First-principles data

C$_{16}$H$_{32}$N$_{8}$O$_{4}$PtS$_{4}$ in P-1; r2SCAN+rVV10; calculated spin-orbit-corrected direct band-gap energy: 2.49 eV